[GGA-PBEsol] Sr4Br7Cl (P-43m, no. 215): volume = 31.8 Å³/atom
[MS-B86bl] Au5Sn (C2, no. 5): density of states within about 0.2 eV of the Fermi level = 0.272 states/eV per atom
[HSEsol] Ge7Sb (R3m, no. 160): theoretical band gap = 0.00 eV
[PET-OMAD-S (machine-learned potential)] BaSrSn2N4 (I-4): bulk modulus = 85 GPa
[HISS] Ag2Cu2BiSb (P-4m2): volume = 20.4 Å³/atom
[OFR2] LuWF6 (Fm-3m, no. 225): formation energy = -2.72 eV/atom
[HSE06 hybrid DFT] In3Al3As2N3Sb (Cm) (remark: doubtful: it includes the strain energy of another functional's geometry): energy of mixing from In3Al3As5Sb and In3Al3N5Sb in the Cm structure = 171.0 meV/atom
[HISS] YZrPSe (R3m, no. 160): density of states within about 0.2 eV of the Fermi level = 0.195 states/eV per atom, mean Fermi velocity = 4.178 10⁵ m/s
[PBEsol+D3(BJ)] MgZnSn2As4 (I-4): formation energy = -0.14 eV/atom
[r2SCAN meta-GGA] LaYNi4In2 (P-6m2, no. 187): theoretical band gap = 0.00 eV
[DFT-LDA] Ti3In (Pm-3n, no. 223): volume = 16.7 Å³/atom
[GGA-PBEsol] BaCaCuAl (R3m, no. 160), on the lattice of BaCaCuGa: resistivity from phonons at 300 K (in the basal plane) = 64.01 μΩ cm, resistivity from phonons at 300 K (along c) = 89.85 μΩ cm, electron-phonon coupling constant λ = 0.551, electrons' mean free path at 300 K = 3.877 nm